LiMgGaF6 (P42nm) (gap: HSE06, wavelength: 589, thickness: 500) was studied in an independent-particle absorption spectrum (r2SCAN+rVV10, shifted to HSE06's gap), where its theoretical height of the onset of absorption above the band gap equals 0.36 eV, its refractive index at 589 nm equals 1.42 and its birefringence at 589 nm equals 0.019.
The (0001) surface of In3Se4 (R-3m) was studied in r2SCAN+rVV10, where its surface energy equals 0.14 J/m2.
Within PBEsol, ScHf₃S₆ (C2/m, no. 12) is found to have a density of 6.61 g/cm³, an energy above competing phases of -5 meV/atom and a states at Fermi level of 0.40 per eV per atom.
In4SbSe3 (I4/mmm) (face: (0 0 1)) was studied in a learned potential, on slabs that it relaxed and DFT didn't, where its mean surface energy of the equilibrium shape, from slabs that a learned potential relaxed and DFT didn't equals 0.44 J/m², its share of the equilibrium shape on its main form of face, from slabs that a learned potential relaxed and DFT didn't equals 59 %, its flatness of the equilibrium shape, from slabs that a learned potential relaxed and DFT didn't equals 1, its elongation of the equilibrium shape, from slabs that a learned potential relaxed and DFT didn't equals 1.01, its sphericity of the equilibrium shape, from slabs that a learned potential relaxed and DFT didn't equals 0.93 and its share of the equilibrium shape on {001}, from slabs that a learned potential relaxed and DFT didn't equals 10.8 %.
ZrP2S7 (Fddd) was studied in r2SCAN+rVV10, where its density equals 2.62 g/cm³, its energy above competing phases equals -16 meV/atom and its cohesive energy equals 4.20 eV/atom.
Within r2SCAN, Tb2FeSi2 (C2/m) is found to have a mean energy of a set of vacancies of 2.04 eV.
a Heusler AgAuZn₂(110) slab was studied in r2SCAN, where its surface energy equals 0.95 J/m2.
Zn₁₆SnSi₁₆Sb₃₁ (C2, no. 5) was studied in HSEsol, where its density equals 5.21 g/cm³ and its energy above competing phases equals 57 meV/atom.
RuSb₃O₇ (C2, no. 5) was studied in HSE06, where its theoretical band gap equals 0.63 eV.
Y30Zr6N36Cl (P1) (no spin) was studied in r2SCAN, where its volume equals 14.3 Å³/atom.
The (10-10) surface of SrMg5 (P63/mmc) was studied in r2SCAN, where its work function equals 3.43 eV.
Nb5Ge3 (I4/mcm) was studied in r2SCAN, Reuss's bound at 300 K, where its Reuss bulk modulus at 300 K by r2SCAN equals 182.6 GPa.
Within DD-r2SCANH with spin-orbit coupling, BaSrGaTaO6 (F-43m) is found to have an excess of the least direct gap over the band gap by DD-r2SCANH of 0.00 eV.
Within r2SCAN, a CeCu₂Ge₂(105) slab (I4/mmm, no. 139) is found to have a surface energy of 1.25 J/m2.
The (001) surface of Si3As4 (I-42m) was studied in band alignment in G0W0 (on r2SCAN's bands), where its ionisation energy by G0W0 equals 5.52 eV and its electron affinity by G0W0 at the most stable face equals 4.61 eV.
Within r2SCAN+rVV10, α-Si₃N₄ (P31c, no. 159) is found to have a formation energy of -1.34 eV/atom. Measurements on Si3N4 (P31c) find a formation enthalpy of -850.9 kJ/mol (α).